1. tin cadmium zinc oxide SnCdZn4O6 in Cm, #8: PBE mean distance from the Sn site to its 4 nearest neighbours 2.275 Å
2. ordered Sn0.25Si0.75O2 in C2, #5: PBE mean distance from the Sn site to its 4 nearest neighbours 1.957 Å
3. strontium aluminum tin oxide SrAl2SnO6 in I-42m, #121: PBEsol (remark: doubtful) mean distance from the Sn site to its 4 nearest neighbours 2.106 Å
4. SnSi2O6 in C2, #5: PBEsol mean distance from the Sn site to its 4 nearest neighbours 1.941 Å
5. SnGeSiO6 in P2, #3: r2SCAN mean distance from the Sn site to its 4 nearest neighbours 1.925 Å
6. tantalum tin sulfide Ta2SnS6 in C2/m, #12: PBE+D3(BJ) mean distance from the Sn site to its 4 nearest neighbours 2.728 Å
7. Sn4Si3C in Pm, #6: PBE mean distance from the Sn site to its 4 nearest neighbours 2.908 Å
8. Ge3Sn in C2/m: PBEsol mean distance from the Sn site to its 4 nearest neighbours 2.634 Å
9. GeSn2N4 in Pm, #6: PBEsol mean distance from the Sn site to its 4 nearest neighbours 2.035 Å
10. Sn2CO6 in C2, #5: PBEsol mean distance from the Sn site to its 4 nearest neighbours 1.992 Å
11. ordered Sn0.5Si0.5O2 in P2, #3: PBEsol mean distance from the Sn site to its 4 nearest neighbours 1.961 Å
12. MgSn2CoO4 in Pm: PBEsol mean distance from the Sn site to its 4 nearest neighbours 2.444 Å
13. ZnSn5SSe5 in Pm, #6: PBE mean distance from the Sn site to its 4 nearest neighbours 2.956 Å
14. barium strontium tin oxide BaSr2Sn3O6 in C2, #5: LDA mean distance from the Sn site to its 4 nearest neighbours 2.132 Å
15. SnY2SiO7 in Cm, #8: r2SCAN mean distance from the Sn site to its 4 nearest neighbours 1.953 Å
16. SiSn in Cm: r2SCAN mean distance from the Sn site to its 4 nearest neighbours 2.694 Å